Compound & Space group & Functional & Computed energy difference ΔE (absorption onset minus band gap) [eV] & Direct absorption edge (α = 10 μm⁻¹) [eV] & Optical absorption coefficient for vertical transitions at a wavelength of 589 nm [per μm] & Theoretical maximum power conversion efficiency of a 0.5 μm thick solar cell from direct absorption [%] \\
\hline
Li2MgTeSe4 & Imma & r²SCAN shifted to the HSE06 gap & 0.78 & 1.88 & 22 & 11.1 \\